Calculated properties

compound & space group & system & functional & length of the most stretched Mo–Mo bond at 0% biaxial strain [angstrom] & length of the most stretched Mo–Mo bond at 0.8% biaxial strain [angstrom] & length of the most stretched Mo–Mo bond at 2% biaxial strain [angstrom] & length of the most stretched Mo–Mo bond at 4% biaxial strain [angstrom] & length of the most stretched Mo–Mo bond at 6% biaxial strain [angstrom] & length of the most stretched Mo–Mo bond at 8% biaxial strain [angstrom] \\
\hline
molybdenum (Mo) & Im$\bar{3}$m, no. 229 & in biaxial tension in (110), equal strains in the plane, free along its normal & r²SCAN & 3.151 & 3.177 & 3.214 & 3.277 & 3.340 & 3.404 \\